Calculated properties

pyrochlore Lu2V2O7 (space group Fd-3m) (+1.2% axial strain in the [110] direction) was studied in DFT-r2SCAN (remark: without LO-TO splitting), where its highest phonon wavenumber at q = 0 (without LO–TO splitting) equals 752 cm^-1.
tetragonal Al6As5Sb (space group P-4m2) (under 1 GPa) was studied in GFN1-xTB (tight binding), where its volume equals 22.0 Å³ per atom.
Within r2SCAN+D3(BJ), Nb3VSe2 (space group P4mm) is found to have a volume of 18.1 Å³ per atom.
rhombohedral ordered In0.5Al0.5Te (space group R-3m) was studied in MACE-MPA-0 (machine-learned potential) (remark: without LO-TO splitting), where its highest phonon wavenumber at q = 0 (without LO–TO splitting) equals 223 cm^-1.